Simulation summary

hydroxylated α-Al2O3(0001) (15.3 bridging OH nm⁻²), reaction O-H* + InMe2(dmp) → O-InMe(dmp)* + CH4 (first ligand exchange; dmp = 3-dimethylaminopropyl), 1.37 nm² supercell by r²SCAN+rVV10 → slab HOMO energy vs. vacuum before reaction -5.57 eV, energy of the slab's lowest unoccupied state relative to the vacuum level before reaction -0.60 eV, highest occupied level of the slab relative to the vacuum level after the reaction and removal of any gaseous product -5.38 eV, vacuum-referenced LUMO level of the slab after the step and desorption of any gaseous product -0.78 eV
low-cristobalite SiO2(101) carrying 4.9 single (Q³) SiOH groups per 100 Å², reaction In-O-H* + ZnEt2 → In-O-ZnEt* + C2H6 (next cycle's ligand exchange; following O-H* + InMe3 → O-InMe2* + CH4 and then O-InMe2* + H2O → O-InMe(OH)* + CH4 and then O-InMe(OH)* + H2O → O-In(OH)2* + CH4; the grafted In is bonded to one O and one OH of the surface), 1.63 nm² supercell by r²SCAN+rVV10 (remark: the starting surface has a lower form) → slab HOMO energy vs. vacuum before reaction -7.62 eV, energy of the slab's lowest unoccupied state relative to the vacuum level before reaction -2.60 eV, μz(TS) − μz(initial surface) per cell with z pointing out of the surface -0.14 e Å
a-Si3N4 slab carrying 4.3 F and 4.3 NH per nm² of surface, etch step (*N)3SiF + CH3F(g) → (*N)2SiF2 + *N(CH3) (CH3F breaking the Si-N back bond), Si site with initial bond lengths Si-F 1.58 Å and Si-N 1.73, 1.77, 1.80 Å, breaking the 1.80 Å bond, 1.16 nm² cell by r²SCAN+rVV10 (remark: one patch of a glass that a learned potential made; one site of one small amorphous model; the surface is metastable, as it has a lower form) → slab HOMO energy vs. vacuum before the reaction step -6.24 eV, slab LUMO energy vs. vacuum before the reaction step -2.20 eV